DFT results

r2SCAN+SOC predicts that tetragonal NaPoSe2 (I4_1/amd) (remark: doubtful: it includes the strain energy of another functional's geometry) has an E_form of -0.59 eV/atom.
HSE06 predicts that monoclinic HfZr2Cr2N5 (C2/m) (remark: doubtful: it includes the strain energy of another functional's geometry) has an E_form of -1.31 eV/atom.
optB88-vdW gives a 2D form of monoclinic HfTaS2Se2 (Cm) (1L nanosheet) an E_form of -1.24 eV/atom.
r2SCAN gives monoclinic Au7Cd2Ga2 (C2/m) an E_form of -0.14 eV/atom.
PBEsol gives rhombohedral Zr2V3Al (R-3m) an E_form of -0.11 eV/atom.
PBEsol predicts that NbRhAl2 (P4/mmm) has an E_form of -0.69 eV/atom.
LAK predicts that tetragonal MgAlScCd (I4/mmm) (remark: doubtful: it includes the strain energy of another functional's geometry) has an E_form of -0.15 eV/atom.
PET-OMAD-S (machine-learned potential) gives tetragonal Sn3Sb2As (I4/mmm) an E_form of -0.03 eV/atom.